Simulation summary

| Crystal | Symmetry | System | Functional | Remark | Result |
|---|---|---|---|---|---|
| monoclinic ZrO2 | - | O self-interstitial paired with a Hf-for-Zr substitution (O_i–Hf_Zr), charge +1, spin 1/2, about C1 symmetry, nucleus: O with 3 Zr at 2.07 to 2.15 Å and 1 O at 2.23 Å, 2.23 Å from the atom with the most spin | DD-PBE0 on HSE06 geometries | this charge is never the stable one | ¹⁷O isotropic hyperfine coupling constant -28.1 MHz; ¹⁷O anisotropic HFCC A_aniso (A∥ = A_iso + 2A_aniso) -30.5 MHz; ¹⁷O nuclear quadrupole coupling e²Qq/h -1.98 MHz; spin-up minus spin-down electron count in the atom's Voronoi cell 0.181 electrons |
| amorphous In-Ga-Zn-O (In:Ga:Zn = 5:1:6) | - | H atom (of a hydroxyl; nearest O at 0.984 and 1.92 Å; its O has Zn at 2.01 Å (which has 4 O), In at 2.21 Å (6 O), In at 2.22 Å (6 O)) at interstitial H (charge +1; as a hydroxyl; nearest metals Zn at 2.4 Å, Ga at 2.5 Å, In at 2.7 Å, In at 2.7 Å and In at 3.0 Å) | r²SCAN | such values missed their lab check, which had only other elements; a learned potential made the glass; includes a lasting rearrangement of the glass | ²H quadrupole coupling C_Q (eQV_zz/h) 0.238 MHz; quadrupolar asymmetry 0.02 |
| low quartz (SiO2) | - | S-for-O substitution paired with a Hf-for-Si substitution (S_O–Hf_Si), charge +3, spin 1/2, about C1 symmetry, nucleus: Si with 3 O at 1.59 Å and 1 S at 2.34 Å, 2.34 Å from the atom with the most spin | PBEsol on HSE06 geometries | - | spin-up minus spin-down electron count in the atom's Voronoi cell 0.002 electrons |
| an SnS-type monolayer of PbGeSSe (Ge and S above, Pb and Se below) | - | in a form with no polar shift, on the polar form's lattice | r2SCAN+rVV10 | not checked against measurements | energy relative to the polar phase 460.00 meV per 4-atom cell |
| amorphous In-Zn-O with In:Zn = 1:2 | - | Zn atom (neighbours O at 1.94, 2.02, 2.03, 2.06 and 2.29 Å; nearest metal Zn at 2.97 Å; 2.92 Å from the defect) at interstitial H (charge +1; as a hydroxyl; nearest metals Zn at 2.3 Å, Zn at 2.5 Å, In at 2.7 Å, In at 2.7 Å and In at 2.7 Å) | r²SCAN | not checked against measurements; a learned potential made the glass; without the cell's charged background, about 0.2 eV higher per unit of positive charge; with the core hole its sign may differ | Zn 1s BE shift (initial state only) vs. mean Zn BE of the defect-free film -0.25 eV; initial-state Zn 1s core-level shift (CLS) from the same atom's binding energy in the pristine structure 0.31 eV |
| transition state in the aqueous oxidation of the Si-H bond of SiH2(GeH3)-H (a cluster model of SiGe) by H2O2 with HCl | - | 3 further explicit waters, etchant at 1 mol/L, its parts already together, one-step oxidation; at this point: Si-O forms, H-O forms, Si-H breaks, O-O breaks and H transfer | B3LYP-D4/C-PCM | - | length of the Si–H bond to the leaving group 1.576 Å; imaginary frequency magnitude 800 cm^-1; d(Si–O) of the forming bond 2.939 Å; attack angle relative to the bond to the leaving group 9 deg |
| surface formed by adsorbing 10.6 S per nm² on clean NiSi(010) (Miller indices in the Pnma cell whose shortest axis is b) | - | in-plane supercell area: 1.13 nm2 | r2SCAN+rVV10 | a rebuilt layer, which a real surface needn't reach; the starting surface has a lower form | total number of ruptured back bonds in the cell 16 |
| Ir(111) covered by a quarter monolayer of fcc-hollow O in a (2×2) structure | - | band of the antisymmetric deformation of CH3 bonded to C (mixed with the bend of CH bonded to two C and Ru; 2 modes per cell) at the reacting site after the step Ru(EtCp)2 → C14H17Ru* + H* (Ru(EtCp)2 dissociates at a C-H bond of an ethyl's CH3), slab model with a cell area of 1.0 nm² | r2SCAN+rVV10 | not checked against measurements; the product may have lower forms | absolute IR intensity A per cell (E-field perpendicular to the surface) 0.1 km/mol |
| amorphous In-Ga-O with In:Ga = 2:1 | - | O atom (bonded to 1 In and 2 Ga; 2.32 Å from the defect) at interstitial H (charge -1; as a hydroxyl; nearest metals In at 2.4 Å, Ga at 2.4 Å, In at 2.6 Å, In at 2.6 Å and In at 3.1 Å) | r²SCAN | not checked against measurements; a learned potential made the glass; metals trap two of the electrons, and in HSE06 such forms are almost never as stable as charge +1; includes a lasting rearrangement of the glass; without the cell's charged background, about 0.2 eV higher per unit of positive charge; with the core hole its sign may differ | O 1s BE shift (initial state only) vs. mean O BE of the defect-free film 0.10 eV; initial-state O 1s core-level shift (CLS) from the same atom's binding energy in the pristine structure -0.03 eV |
| MoC | P-6m2 | vacancy-assisted Be migration, on the Mo sublattice, in a pair with one Mo vacancy | RPBE on r2SCAN geometries | not checked against measurements | solute–vacancy binding energy (positive = attractive) 0.40 eV |
| IrAl3 | P63/mmc | freestanding 1.93 nm (0001) film, 15-atomic-layer slab, Al-terminated on both sides, unrelaxed spacing of 1.32 Å to the subsurface Al/Ir layer, T = 300 K, transport along [1-100] | r²SCAN | not checked against measurements; magnetic here, unlike the bulk, perhaps spuriously | Sharvin conductance per unit width 7.70 G₀/nm; ballistic electrical conductance divided by cross-section area 0.308 ×10¹⁵ S/m²; ballistic conductance per unit area relative to bulk 1.32; σ/σ_bulk in the constant relaxation time approximation with τ = τ_bulk 1.54; majority-spin fraction of the ballistic conductance 64 % |
| pristine monoclinic HfO2(001) | - | O atom (bonded to H and C, and to Hf of the surface; donating an H bond to O) of intact adsorbed HCOOH, surface concentration Γ = 0.95 nm⁻² | r2SCAN ΔSCF on r2SCAN+rVV10 geometries | its lab check passed, but had no case like this; the surface is metastable, as it has a lower form; at best metastable, as a reacted form is lower; a bond of the surface opens | O 1s BE (vs. E_vac of the adsorbate-free surface, one-point calibration to experiment) 538.89 eV; O 1s core-level shift with respect to the substrate line 2.84 eV; initial-state part of BE(O 1s) − BE(substrate O 1s) 1.56 eV; ΔBE_final(O 1s) vs. substrate peak 1.28 eV |
| 4H-SiC | - | Mg-for-Si substitution paired with a Be-for-Si substitution (Mg_Si–Be_Si), 4H polytype, charge -2, on the Si site with 4 C at 1.88 to 1.89 Å, atom: C with 1 Be at 1.77 Å, 2 Si at 1.84 to 1.85 Å and 1 Mg at 2.18 Å, 1.8 Å from the defect | PBEsol ΔSCF on r2SCAN geometries | such values missed their lab check; the ground state's spin is unsure; less sure, as charge may have moved towards the hole | C 1s XPS chemical shift vs. the equivalent site in the defect-free crystal -1.62 eV; C 1s core-level shift with respect to the site-averaged pristine bulk value -1.65 eV |
| reaction Rh(EtCp)(cod)* + O* → Rh(cyclo[CCH2CH2CHCHCH2CH2CH])(EtCp)* + OH* on Rh(100) | - | cod: 1,5-cyclooctadiene | harmonic transition-state theory on rev-vdW-DF2 | this method missed its lab check on barriers; an adsorbate's ring lies on the surface, and has nearly left its metal | common logarithm of the rate constant of the back reaction in s⁻¹ per site, at 300 °C and unit coverages -15.8 |
| diamond-cubic Ge | Fd-3m | S on Ge's site, in its lowest form at each charge | HSE06 | - | elastic dipole P at charge +2, Fermi level at the valence band maximum, with Pij = P δij (positive for expansion of the host) 1.8 eV |
| amorphous In-Ga-Zn-O (In:Ga:Zn = 2:1:2) | - | In atom (bonded to 4 O; 3.42 Å from the defect) at interstitial H (charge -1; as H on metal; nearest metals Zn at 1.7 Å, Zn at 1.8 Å, In at 3.0 Å, Ga at 3.0 Å and In at 3.2 Å) | r²SCAN | not checked against measurements; a learned potential made the glass; usually not the lowest form at this charge; without the cell's charged background, about 0.2 eV higher per unit of positive charge; with the core hole its sign may differ | In 1s BE shift (initial state only) vs. mean In BE of the defect-free film 0.09 eV; initial-state In 1s core-level shift (CLS) from the same atom's binding energy in the pristine structure 0.00 eV |